DFT results

| crystal | space group | system | method | remark | result |
|---|---|---|---|---|---|
| La2CCl | R-3m | (11-20) surface, 7.6 Å film | GGA-PBEsol | - | density of electronic states g(E) within roughly 0.2 eV on either side of the Fermi level 0.729 states/eV per atom |
| FeCoNi2 | Pmm2 | - | r2SCAN meta-GGA | - | density of electronic states g(E) within roughly 0.2 eV on either side of the Fermi level 0.896 states/eV per atom; avg. Fermi velocity vF 2.968 10⁵ m/s; near-EF spin polarization -68.33 %; largest on-site spin moment 2.951 μ_B |
| ordered MoAs0.5P0.5 | Pmc2_1 | - | DFT-LDA | - | density of electronic states g(E) within roughly 0.2 eV on either side of the Fermi level 0.595 states/eV per atom |
| L11 NiCu | - | - | GGA-PBEsol | doubtful | density of electronic states g(E) within roughly 0.2 eV on either side of the Fermi level 0.846 states/eV per atom; near-EF spin polarization -25.47 %; largest on-site spin moment 0.202 μ_B |
| TiAl | C2/m | (001) surface, 17.3 Å film | GGA-PBEsol | - | density of electronic states g(E) within roughly 0.2 eV on either side of the Fermi level 0.819 states/eV per atom |
| HfNiGe2(100) | Pmn2_1 | film 3.9 angstroms in thickness | GGA-PBEsol | - | density of electronic states g(E) within roughly 0.2 eV on either side of the Fermi level 0.514 states/eV per atom |
| Si3CGe2(100) | I-4m2 | film 5.4 angstroms in thickness | GGA-PBEsol | - | density of electronic states g(E) within roughly 0.2 eV on either side of the Fermi level 0.426 states/eV per atom |
| TiMoS4 | Cm | - | GGA-PBE | - | density of electronic states g(E) within roughly 0.2 eV on either side of the Fermi level 0.568 states/eV per atom |
| elemental iron(001) | Fm-3m | film 3.4 angstroms in thickness | GGA-PBE | doubtful | density of electronic states g(E) within roughly 0.2 eV on either side of the Fermi level 2.553 states/eV per atom |
| NiAl2(001) | Immm | film 12.0 angstroms in thickness | r2SCAN meta-GGA | - | density of electronic states g(E) within roughly 0.2 eV on either side of the Fermi level 0.479 states/eV per atom |
| Pd2Ga(010) | Pnma | film 8.2 angstroms in thickness | GGA-PBE | - | density of electronic states g(E) within roughly 0.2 eV on either side of the Fermi level 0.470 states/eV per atom |
| Ge6SiC(11-20) | P3m1 | film 5.7 angstroms in thickness | GGA-PBEsol | - | density of electronic states g(E) within roughly 0.2 eV on either side of the Fermi level 0.381 states/eV per atom |
| Co2NiSi6(11-20) | P-3m1 | film 5.7 angstroms in thickness | DFT-LDA | - | density of electronic states g(E) within roughly 0.2 eV on either side of the Fermi level 0.528 states/eV per atom |
| TaRuN | P4/nmm | - | GGA-PBE | - | density of electronic states g(E) within roughly 0.2 eV on either side of the Fermi level 0.722 states/eV per atom; polycrystalline shear modulus in the Voigt-Reuss-Hill approximation 153.8 GPa; Young's modulus (Voigt–Reuss–Hill average) 392.6 GPa; C11 522.6 GPa; C12 245.3 GPa; C13 178.6 GPa |
| ordered Ta0.8Nb0.2C(100) | C2/m | film 9.1 angstroms in thickness | r2SCAN meta-GGA | - | density of electronic states g(E) within roughly 0.2 eV on either side of the Fermi level 0.257 states/eV per atom |
| MoSi2 | - | (001) film, about 8 Å thick, with Al for the outermost Si | GGA-PBEsol | doubtful | density of electronic states g(E) within roughly 0.2 eV on either side of the Fermi level 0.727 states/eV per atom |